Calculated properties

* V7SiO20 [P1]: r2SCANh mass per unit volume 3.05 g/cc, energy above the convex hull of competing phases 87 meV atom⁻¹
* FeSi15H14 [P3]: r2SCAN mass per unit volume 1.86 g/cc, energy above the convex hull of competing phases 93 meV atom⁻¹, crystal binding energy relative to isolated atoms 3.52 eV/atom
* Rb2SnTe4 [P-1]: r2SCAN+rVV10 mass per unit volume 4.53 g/cc, energy above the convex hull of competing phases 61 meV atom⁻¹, crystal binding energy relative to isolated atoms 2.84 eV/atom
* Ni3Al2Si3 [R3m]: r2SCAN mass per unit volume 5.05 g/cc, energy above the convex hull of competing phases 21 meV atom⁻¹, crystal binding energy relative to isolated atoms 4.90 eV/atom, D(E_F) 0.18 per eV per atom
* CoHPO3·H2O [Pmn21]: r2SCAN+U+rVV10 mass per unit volume 2.69 g/cc, energy above the convex hull of competing phases 39 meV atom⁻¹
* SrNiO2 [Cmcm]: r2SCAN mass per unit volume 5.36 g/cc, crystal binding energy relative to isolated atoms 5.08 eV/atom
* CuAl3TeS4 [C2]: r2SCAN mass per unit volume 3.38 g/cc, energy above the convex hull of competing phases 57 meV atom⁻¹, crystal binding energy relative to isolated atoms 4.15 eV/atom
* K6Li5TlBa5Zn6GeF36 [Cm]: r2SCAN mass per unit volume 4.73 g/cc, energy above the convex hull of competing phases 29 meV atom⁻¹, crystal binding energy relative to isolated atoms 4.32 eV/atom